DFT results

I4mm BaSrTi2O6(100) [perovskite (110)] on R3c BiFeO3(11-20) | r2SCAN+rVV10 with HSE06 band edges | valence band offset (BaSrTi₂O₆ relative to BiFeO₃): -0.337 eV | conduction band offset (BaSrTi₂O₆ relative to BiFeO₃): -0.412 eV
Sb₂Te₃(0001)/Cu₂CdGeS₄(010) interface | r2SCAN+rVV10 | work of interfacial separation: 0.281 J m⁻² | minimum interfacial distance: 3.48 angstrom | dipole-induced potential shift at the interface: -0.0426 eV
LaB₆(111)/NaBiO₃(0001) interface | r2SCAN+rVV10 | minimum interfacial distance: 1.36 angstrom | dipole-induced potential shift at the interface: 0.675 eV
ZrSe₃/In2Se3-tet van der Waals heterostructure | r2SCAN+rVV10 | areal binding energy: 14.0 meV Å⁻² | d_int: 3.52 angstrom | interface dipole (ID): -0.00410 eV
RuB₂(110)/YGe(010) interface | r2SCAN+rVV10 | work of interfacial separation: 2.83 J m⁻² | minimum interfacial distance: 2.18 angstrom | ΔΦ (RuB₂ relative to YGe): 0.877 eV
YB₁₂(100)/fcc Co(100) interface | r2SCAN+rVV10 | work of interfacial separation: 3.71 J m⁻² | minimum interfacial distance: 1.95 angstrom | ΔΦ (YB₁₂ relative to Co): 0.539 eV
HgF₂(111)/YOF(0001) stack | r2SCAN+rVV10 with HSE06 band edges | valence band offset (HgF₂ relative to YOF): -1.51 eV | conduction band offset (HgF₂ relative to YOF): -5.69 eV
SiTe (R3m) | HSE | theoretical smallest direct band-gap energy Eg,dir: 0.37 eV | theoretical SOC-corrected band gap: 0.08 eV; vs experimental value: SiTe (amorphous): optical gap = 1.24 eV (mobility edge to mobility edge transition, pump-probe reflectivity)